DFT results

Task: estimate the PBE result for SnGeSi4 [P3m1] (+1.5% uniaxial strain along [1-100]).
Answer: lowest zone-center optical phonon frequency (negative if imaginary) 59.76 cm⁻¹